free-standing wurtzite (P6_3mc) AlN(0001) slab with 6 cation layers, 2×2 cell, with 2 × (F⁻ added on the positive face and H⁺ added on the negative face) per 33 Å² cell / r2SCAN+rVV10 (remark: not checked against measurements) / effective coordination number (ECoN) of cation layer 1 from the positive polar face: 3.4 / effective coordination number (ECoN) of cation layer 2 from the positive polar face: 3.9 / effective coordination number (ECoN) of cation layer 3 from the positive polar face: 3.9 / effective coordination number (ECoN) of cation layer 4 from the positive polar face: 3.9 / effective coordination number (ECoN) of cation layer 5 from the positive polar face: 3.9 / effective coordination number (ECoN) of cation layer 6 from the positive polar face: 3.8
isolated slab of 8 cation layers cleaved from bulk α-Al2O3 (corundum, R-3c) along the (01-12) plane, indexed on a 4.8 × 4.8 × 13.0 Å cell, with 3 H2O taken up on each face per 24 Å² cell / r2SCAN+rVV10 (remark: not checked against measurements) / ECoN in cation layer 1 from the surface (mean of both sides): 5.8 / ECoN in cation layer 2 from the surface (mean of both sides): 5.8 / ECoN in cation layer 3 from the surface (mean of both sides): 5.8 / ECoN in cation layer 4 from the surface (mean of both sides): 5.8
free-standing (201) slab of antipolar orthorhombic (Pbca) ZrO2 with 8 cation layers, indexed on a 10.1 × 5.3 × 5.1 Å cell, bare / r2SCAN+rVV10 (remark: not checked against measurements) / ECoN in cation layer 1 from the surface (mean of both sides): 4.8 / ECoN in cation layer 2 from the surface (mean of both sides): 6.5 / ECoN in cation layer 3 from the surface (mean of both sides): 6.9 / ECoN in cation layer 4 from the surface (mean of both sides): 6.8
free-standing wurtzite (P6_3mc) GaN(11-20) slab with 10 cation layers, with 1 NH3 taken up on each face per 29 Å² cell / r2SCAN+rVV10 (remark: not checked against measurements) / ECoN in cation layer 1 from the surface (mean of both sides): 3.4 / ECoN in cation layer 2 from the surface (mean of both sides): 4.0 / ECoN in cation layer 3 from the surface (mean of both sides): 4.0 / ECoN in cation layer 4 from the surface (mean of both sides): 4.0 / ECoN in cation layer 5 from the surface (mean of both sides): 4.0
a free-standing (101) film of 10 cation layers cut from rutile (P42/mnm) SnO2, bare / r2SCAN+rVV10 (remark: not checked against measurements) / ECoN in cation layer 1 from the surface (mean of both sides): 4.8 / ECoN in cation layer 2 from the surface (mean of both sides): 6.0 / ECoN in cation layer 3 from the surface (mean of both sides): 6.0 / ECoN in cation layer 4 from the surface (mean of both sides): 6.0 / ECoN in cation layer 5 from the surface (mean of both sides): 6.0
a free-standing (001) film of 12 cation layers cut from monoclinic (P21/c) HfO2, bare / r2SCAN+rVV10 (remark: not checked against measurements) / ECoN in cation layer 1 from the surface (mean of both sides): 4.9 / ECoN in cation layer 2 from the surface (mean of both sides): 6.4 / ECoN in cation layer 3 from the surface (mean of both sides): 6.7 / ECoN in cation layer 4 from the surface (mean of both sides): 6.7 / ECoN in cation layer 5 from the surface (mean of both sides): 6.7 / ECoN in cation layer 6 from the surface (mean of both sides): 6.8
isolated TiO2(112) slab of 6 cation layers cleaved from bulk anatase (I41/amd), bare / r2SCAN+rVV10 (remark: not checked against measurements) / ECoN in cation layer 1 from the surface (mean of both sides): 4.2 / ECoN in cation layer 2 from the surface (mean of both sides): 5.9 / ECoN in cation layer 3 from the surface (mean of both sides): 5.9
free-standing Hf0.5Zr0.5O2 slab (parent phase: polar orthorhombic Pca21, orientation: (110), cation layers: 8), polar axis c, Hf and Zr in alternate planes, with 1 × (O replaced by 2 Cl) on each face per 37 Å² cell / r2SCAN+rVV10 (remark: not checked against measurements) / ECoN in cation layer 1 from the surface (mean of both sides): 5.8 / ECoN in cation layer 2 from the surface (mean of both sides): 6.2 / ECoN in cation layer 3 from the surface (mean of both sides): 6.8 / ECoN in cation layer 4 from the surface (mean of both sides): 6.7
unsupported 4-cation-layer slab model of the rutile (P42/mnm) GeO2 (100) surface, bare / r2SCAN+rVV10 (remark: not checked against measurements) / ECoN in cation layer 1 from the surface (mean of both sides): 4.8 / ECoN in cation layer 2 from the surface (mean of both sides): 6.0
free-standing rock-salt (Fm-3m) MgO(110) slab with 10 cation layers, 2×2 cell, with 2 HCl taken up on each face per 50 Å² cell / r2SCAN+rVV10 (remark: not checked against measurements) / ECoN in cation layer 1 from the surface (mean of both sides): 4.6 / ECoN in cation layer 2 from the surface (mean of both sides): 5.9 / ECoN in cation layer 3 from the surface (mean of both sides): 6.0 / ECoN in cation layer 4 from the surface (mean of both sides): 6.0 / ECoN in cation layer 5 from the surface (mean of both sides): 6.0
isolated slab of 4 cation layers cleaved from bulk Fm-3m fluorite CeO2 parallel to (110), bare / r2SCAN+rVV10 (remark: not checked against measurements) / ECoN in cation layer 1 from the surface (mean of both sides): 5.9 / ECoN in cation layer 2 from the surface (mean of both sides): 7.8
isolated slab of 2 cation layers cut parallel to the (-201) plane of β-Ga2O3 (space group C2/m), indexed on a 12.2 × 3.0 × 5.8 Å cell, bare / r2SCAN+rVV10 (remark: not checked against measurements; the film left that phase as it relaxed, and what it became depends on the search) / ECN of cation layer 1 from the higher-vacuum-level face: 3.8 / ECN of cation layer 2 from the higher-vacuum-level face: 4.9